formula & system & functional & remark & Et − Ev (0/-1), In0.5Ga0.5As [eV] & depth of the (0/-1) level below the In0.5Ga0.5As conduction band minimum [eV] & (0/-1) charge transition level above the a-Al2O3 VBM [eV] & depth of the (0/-1) defect level below the conduction band edge of amorphous Al2O3 [eV] \\
\hline
missing As atom near the interface of an Al2O3 film on In0.5Ga0.5As(110) & 5.0 Å deep in In0.5Ga0.5As, measured from interface 1 (upper (110) face of In0.5Ga0.5As against Al2O3), 2 Ga + 2 In neighbours & HSE06 & one site in one model; a metastable level; includes a wider rearrangement of the stack; this method missed its lab check & 0.28 & 0.24 & 4.34 & 1.10 \\